DFT results

With r2SCAN meta-GGA, we obtain for Ti2Pd2Zn (P4/mbm) a Ti-3d N(E_F) per eV per Ti atom of 0.91, a Pd-4d N(E_F) per eV per Pd atom of 0.12 and a Zn-3d N(E_F) per eV per Zn atom of 0.009. Calculations on Cr6 Ir5 Ni1 (Immm, orthorhombic) with r2SCAN meta-GGA yield a Cr-3d N(E_F) per eV per Cr atom of 1.12, a Ni-3d N(E_F) per eV per Ni atom of 0.61 and an Ir-5d N(E_F) per eV per Ir atom of 0.83. With r2SCAN meta-GGA, we obtain for Al4 La5 (C2/m, monoclinic) a La-5d N(E_F) per eV per La atom of 0.73, a La-4f N(E_F) per eV per La atom of 0.093 and an Al-3p N(E_F) per eV per Al atom of 0.31. Calculations on Al1 C2 Ga1 Ti4 (P-6m2, hexagonal) with r2SCAN meta-GGA yield a Ti-3d N(E_F) per eV per Ti atom of 0.52, a Ga-4s N(E_F) per eV per Ga atom of 0.025, a Ga-4p N(E_F) per eV per Ga atom of 0.12, an Al-3p N(E_F) per eV per Al atom of 0.12 and a C-2p N(E_F) per eV per C atom of 0.023. Calculations on Ge1 Ti1 Tm1 (P4/nmm, tetragonal) with r2SCAN meta-GGA yield a Tm-5d N(E_F) per eV per Tm atom of 0.52, a Ti-3d N(E_F) per eV per Ti atom of 0.49, a Ge-4s N(E_F) per eV per Ge atom of 0.006 and a Ge-4p N(E_F) per eV per Ge atom of 0.093. With r2SCAN meta-GGA, we obtain for IrAgZn6 (Pmm2) an Ir-5d N(E_F) per eV per Ir atom of 0.55, an Ag-4d N(E_F) per eV per Ag atom of 0.040 and a Zn-3d N(E_F) per eV per Zn atom of 0.008. Calculations on Ga2 Hf6 Pd1 (P-62m, hexagonal) with r2SCAN meta-GGA yield a Hf-5d N(E_F) per eV per Hf atom of 0.87, a Pd-4d N(E_F) per eV per Pd atom of 0.14, a Ga-4s N(E_F) per eV per Ga atom of 0.016 and a Ga-4p N(E_F) per eV per Ga atom of 0.21. With r2SCAN meta-GGA, we obtain for Ag6 Hf1 Sc1 (Pmm2, orthorhombic) a Sc-3d N(E_F) per eV per Sc atom of 0.82, a Hf-5d N(E_F) per eV per Hf atom of 1.23 and an Ag-4d N(E_F) per eV per Ag atom of 0.047.